MACE-MPA-0 (machine-learned potential) gives monoclinic CdMgZnSSe2 (Cc) (under uniaxial strain of -1.5% in the [010] direction) an E_strained − E_unstrained of 0.950 meV/atom and a stress along the uniaxial loading direction (positive for tension) of -0.799 GPa.